We ran PBEsol on randomly distributed substitutional Ir on Cu sites in cubic Cu (copper) (#225) (12.0 for every 100 atomic sites of the perfect crystal) and found that its shortest distance from Ir to the nearest Ir is 2.53 Å, its shortest distance from Ir to the nearest Cu is 2.52 Å and its shortest distance from Cu to the nearest Cu is 2.45 Å.